Simulation summary

Formula	Symmetry	Case	Theory	Remark	Result
SiH3SiH* → SiH3* + SiH* on Si-terminated NbSi2(10-12)	-	-	r2SCAN+rVV10//rev-vdW-DF2	the same calculation in rev-vdW-DF2 missed its lab check	activation barrier from the adsorbed reactant 0.71 eV
CaPd5	P6/mmm	after r2SCAN structural relaxation	PBEsol + Boltzmann transport with a constant relaxation time	the same calculation in r2SCAN missed its lab check on Hall coefficients for a constant mean free path; the mean Hall coefficient's sign depends on the scattering that is assumed	ordinary weak-field Hall coefficient at 295 K (negative if electron-like) (field along a) -0.686 ×10⁻¹⁰ m³/C; ordinary weak-field Hall coefficient at 295 K (negative if electron-like) (field along c) 0.098 ×10⁻¹⁰ m³/C; ordinary weak-field Hall coefficient at 295 K (negative if electron-like) (averaged over directions) -0.425 ×10⁻¹⁰ m³/C
amorphous In-Ga-Zn oxide (In:Ga:Zn = 5:1:3)	-	O atom (bonded to 3 In and 1 Zn; 2.51 Å from the defect) at interstitial H (charge -1; as a hydroxyl; nearest metals Zn at 2.5 Å, Zn at 2.6 Å, Zn at 2.6 Å, In at 2.9 Å and In at 2.9 Å)	r2SCAN meta-GGA	not checked against measurements; a learned potential made the glass; metals trap two of the electrons, and in HSE06 such forms are almost never as stable as charge +1; includes a lasting rearrangement of the glass; without the cell's charged background, about 0.2 eV higher per unit of positive charge; with the core hole its sign may differ	initial-state O 1s binding-energy shift (relative to its element's mean in the defect-free film) -0.27 eV; initial-state O 1s binding-energy shift (relative to the same atom without the defect) -0.05 eV
HF2⁻-mediated Si–Si scission of Si(GeH3)2(OH)-SiH3 (a cluster representing SiGe) in aqueous medium	-	extra explicit waters: 3, etchant: 1 M, mechanism: associative	LC-ωPBE-D3(BJ)/SMD//B3LYP-D4	this method missed its lab check	Gibbs energy of the reactant complex relative to the separated reactants (25 °C) 20.8 kJ/mol; Gibbs energy of the first transition state relative to the separated reactants (Si-F forms and 2 H transfers, 25 °C) 62.7 kJ/mol; Gibbs energy of the first intermediate relative to the separated reactants (adduct, 25 °C) 42.0 kJ/mol; Gibbs energy of the second transition state relative to the separated reactants (Si-Si breaks, 25 °C) 96.7 kJ/mol; Gibbs energy of the second intermediate relative to the separated reactants (with the bond broken and a new group on the center, 25 °C) 87.2 kJ/mol; Gibbs energy of the product complex relative to the separated reactants (25 °C) -74.9 kJ/mol
InGaZnO4 (amorphous, low density, 5.53 g/cm³)	-	O atom (bonded to 1 In, 1 Ga and 1 Zn at 1.83 to 2.07 Å), quenched structure 8, no defects	LAK on r2SCAN geometries	such values missed their lab check; a learned potential made the glass	quadrupole coupling C_Q of ¹⁷O 4.77 MHz
a shorted capacitor of wurtzite Al0.67Sc0.33N (0001) between Pt(111) electrodes	-	8 cation planes thick, ordered alloy with zigzag chains of the rarer cation, fcc Pt strained to fit the film, abrupt single-domain model, with Si in place of all the outermost cations at its top interface, polarized away from the top interface	r2SCAN+rVV10	the same calculation in HSE06 missed its lab check	electron barrier (interface that the polarization points away from) 1.74 eV; electron barrier (interface that the polarization points toward) 2.12 eV; hole barrier (interface that the polarization points away from) 1.44 eV; hole barrier (interface that the polarization points toward) 1.07 eV
amorphous InGaZnO_x (In/Ga/Zn molar ratio 2/1/2)	-	O atom (bonded to 1 In, 1 Ga and 1 Zn; 3.07 Å from the defect) at an O vacancy (charge 0; the missing O was bonded to 2 In and 2 Zn; nearest metals Zn at 1.6 Å, Zn at 1.7 Å, In at 1.9 Å, In at 2.6 Å and Ga at 3.4 Å)	r2SCAN meta-GGA	such values missed their lab check; a learned potential made the glass	quadrupole coupling C_Q of ¹⁷O 5.06 MHz; field-gradient asymmetry η 0.49
*CHNH2 → *CNH2 + *H over Cu(111)	-	-	harmonic transition-state theory on r2SCAN+rVV10//rev-vdW-DF2	the same calculation in rev-vdW-DF2 missed its lab check on barriers	log10 of the forward rate constant in s⁻¹ (200 °C) 6.8; log10 of the forward rate constant in s⁻¹ (300 °C) 7.8; log10 of the forward rate constant in s⁻¹ (400 °C) 8.6; log10 of the backward rate constant in s⁻¹ (300 °C, per site at unit coverages) 7.1
(30-34) TB in WC (WC type)	-	-	DFT (PBEsol)	not checked against measurements; a lower structure may exist	work of separation 5.61 J/m²
scission of SiH2CH3* into SiHCH3* and H* on the (011) face of PtSi terminated by Si (axes b < a < c)	-	-	harmonic transition-state theory on RPBE//rev-vdW-DF2	-	log10 of the forward rate constant in s⁻¹ (200 °C) 3.0; log10 of the forward rate constant in s⁻¹ (300 °C) 4.6; log10 of the forward rate constant in s⁻¹ (400 °C) 5.7; log10 of the backward rate constant in s⁻¹ (300 °C, per site at unit coverages) 3.9
cleavage of the Si–Ge bond by aqueous HF2⁻ in the Si(GeH3)(OH)2-GeH3 cluster model of SiGe	-	extra explicit waters: 3, etchant: 1 M, mechanism: associative	ωB97M-V/C-PCM//B3LYP-D4	this method missed its lab check	Gibbs energy of the product complex relative to the separated reactants (25 °C) -88.0 kJ/mol
SiH4* → SiH3* + H* on Si-precovered Ni/Si-terminated NiSi(111) (2.6 Si/nm²)	-	surface cell area 1.16 nm²	optB88-vdW//rev-vdW-DF2	not checked against measurements	reaction energy (each species adsorbed separately) -0.71 eV
Mo(110), with half a layer of O in threefold hollows (2×1)	-	C atom (bonded to O and W; one of 5 alike) of intact adsorbed W(CO)6, coverage 0.89 per nm²	r2SCAN+rVV10	at best metastable, as a reacted form is lower	bond length C-O 1.15 Å; bond length C-W 2.01 Å; height above the adsorbate-free surface's top heavy atom 4.1 Å
carbon at the (11-21)[1-100] symmetric tilt grain boundary in hcp ruthenium	-	A = 0.84 nm² per solute	RPBE	only its sign in r2SCAN was checked against measurements	Rice-Wang change in the work of separation per solute atom (negative if embrittling) (solute left where the cleavage finds it) -1.20 eV
amorphous SiO2 bearing 4.1 Si-CH3 per nm², with adsorbed C2H6	-	adsorbed as the whole molecule, 0.69 per square nanometre	HSE06-D3//r2SCAN+rVV10	not checked against measurements; one small patch, and a learned potential made the glass	adsorption energy (negative if bound) -0.38 eV
bare C54-TiSi2(001)	-	etch step ClF3(g) → ClF (near the surface, with no covalent bond to it) + F (on 1 Si and 1 Ti) + F (on 1 Ti) (ClF3 breaking its Cl-F bond), 1.57 nm² surface cell	r2SCAN+rVV10	the surface is metastable, as it has a lower form	zero-point correction to the reaction energy (from the separated reactants to the product) -0.02 eV
amorphous Al2O3 with 7.2 OH per nm²	-	reaction MoO2Br2 → MoO2Br* + Br* at a full inhibitor layer of acetylacetone (enol) (bound by Hacac + OH* → C5H7O2* + H2O; 3.6 per nm²), less one molecule per cell,, 1.11 nm² cell, gas at 10 Pa	transition-state theory on r2SCAN+rVV10	not checked against measurements; from a constrained structure, not a true saddle; one patch of a glass that a learned potential made; the slab has a lower form; with estimated vibrations	log10 of the prefactor of the reaction from the adsorbed state in s⁻¹ (400 °C) 13.2; log10 of the rate constant of the reaction from the adsorbed state in s⁻¹ (400 °C) 4.4
γ-TiCu	-	after r2SCAN structural relaxation	HSE06 hybrid DFT	-	mean Fermi velocity 5.35 ×10⁵ m/s
bare (110) face of tungsten	-	reaction [I]* + Hf(NMe2)4 → NMe2* + [I]Hf(NMe2)3 (Hf(NMe2)4 = tetrakis(dimethylamido)hafnium) at a full inhibitor layer of iodoethane (bound by EtI → C2H4* + I* + ½ H2; 2.7 per nm²), less one molecule per cell,, 1.48 nm² supercell	optB88-vdW//r2SCAN+rVV10	not checked against measurements; from a constrained structure, not a true saddle; the reference layer relaxed to a lower form	transition-state energy (relative to the separated reactants) -0.11 eV; activation barrier (from the adsorbed state) 1.01 eV
the gas-phase dissociation GeHF2Cl → GeHFCl + F	-	-	CCSD(T)//ωB97X-D3(BJ)	not checked against measurements	bond dissociation energy at 0 K 5.49 eV
clean RuAl(110) slab	-	surface Ru atom (bonded to 6 Al and 4 Ru, and to C of the adsorbate; 0.1 Å above the adsorbate-free surface's top heavy atom; Ru-Al 2.53 to 2.67 Å, Ru-Ru 2.93 to 3.08 Å, Ru-adsorbate C 1.87 Å) beside reacted W(CO)6 (split into C4O4W (on Al and Ru) and 2 × CO (on Ru)), adsorbed at an areal density of 1.00/nm²	PBEsol ΔSCF on r2SCAN+rVV10 geometries	its lab check passed, but had no case like this; its calibration, in a metal, may not carry over; other products may be lower	core-level Ru 3d5/2 binding energy (from the Fermi level, calibrated to one measured line) 279.21 eV
amorphous InGaZnO_x (In/Ga/Zn molar ratio 2/1/1)	-	In atom (bonded to 5 O; to 6 O without the defect; 2.68 Å from the defect) at an O vacancy (charge +2; the missing O was bonded to 1 In, 2 Ga and 1 Zn; nearest metals Ga at 2.1 Å, Ga at 2.2 Å, In at 2.7 Å, Ga at 3.0 Å and Zn at 3.1 Å)	r2SCAN meta-GGA	such values missed their lab check, which had only other elements; a learned potential made the glass; includes a lasting rearrangement of the glass	quadrupole coupling C_Q of ¹¹⁵In 267 MHz; field-gradient asymmetry η 0.54
RuH⁻ formation by electron attachment to gas-phase Ru(O)H with loss of a neutral oxygen atom	-	-	B2GP-PLYP-D3(BJ)//ωB97X-D3(BJ)	not checked against measurements	thermochemical threshold energy at 0 K 4.60 eV
Al2Y	Fd-3m	Y vacancy	RPBE + dilute-defect thermodynamics with r2SCAN vibrations	the same calculation in r2SCAN missed its lab check on diffusion in compounds	log10 of the equilibrium concentration per lattice site at 400 °C (stoichiometric crystal) -12.2; log10 of the equilibrium concentration per lattice site at 400 °C (0.2 at.% excess Al) -6.8; log10 of the equilibrium concentration per lattice site at 400 °C (0.2 at.% excess Y) -17.7
isolated neutral Sr–Cd diatomic system	-	collision: head-on, energy: CM frame, electronic state: lowest found	scalar-relativistic PBE0	not checked against measurements	distance of closest approach (at 1000 eV) 0.683 Å; distance of closest approach (at 3000 eV) 0.4805 Å
a single Rh adatom on Rh(111) with Ru in a quarter of its top layer	-	-	RPBE	not checked against measurements; the added element's arrangement is assumed	hopping diffusion barrier in the easiest direction 0.447 eV
gaseous BF2I	-	name: difluoroiodoborane	r2SCAN-D4//ωB97X-D3(BJ)	not checked against measurements	adiabatic electron affinity 0.51 eV; anion vertical detachment energy 2.06 eV
MeSO3H adsorbed on β-Si3N4(0001) with 6.0 NH2 and 6.0 NH per nm²	-	coverage 0.67 per nm², reacted: split into CH3SO3 (unbound) and H (on N), 1 O-H bond opened	RPBE-D3//r2SCAN+rVV10	not checked against measurements; other products may be lower	reactive adsorption energy from the gas (negative if exothermic) -1.55 eV
Cu2O(100) with 5.6 bridging OH per nm² (a model of copper's native oxide)	-	reaction Ru(tmm)(CO)3 → Ru(tmm)(CO)2* + CO (Ru(tmm)(CO)3 = tricarbonyl(trimethylenemethane)ruthenium) at a full inhibitor layer of ethanol (bound by EtOH + OH* → C2H5O* + H2O; 5.6 per nm²), less one molecule per cell,, 1.43 nm² cell	r2SCAN+rVV10	-	Bader charge of the reacting O atom at the transition state -1.18 e; Bader charge of the reacting Ru atom at the transition state 0.81 e; Bader charge of the reacting C atom at the transition state 0.74 e
freestanding (100)-oriented nonpolar Pbcn ZrO2 thin film with a thickness of 6 cation layers	-	5.0 × 5.6 × 5.2 Å cell setting, bare surfaces, lateral lattice parameters relaxed, areas from the unrelaxed slab	r2SCAN on r2SCAN+rVV10 geometries	not checked against measurements; the Pbcn crystal isn't quite a minimum; the film left that phase as it relaxed, and what it became depends on the search	excess energy per surface area (mean of both faces, relative to the crystal) 1.529 J/m²; energy relative to the bulk monoclinic (P21/c) phase 588.9 meV per cation; magnitude of the difference between its faces' vacuum levels 0.27 eV
vacancy of S in free-standing monolayer WSSe (Janus 2H)	-	-	dielectric-dependent range-separated hybrid r2SCAN	a charge is only barely stable	most stable charge with Fermi level in mid gap 0.00 e; highest stable charge 1 e; lowest stable charge -1 e
the gas-phase ion-pair formation e⁻ + PF2Br → PFBr⁺ + F⁻ + e⁻	-	-	r2SCAN-D4//ωB97X-D3(BJ)	not checked against measurements	thermochemical threshold energy at 0 K 10.58 eV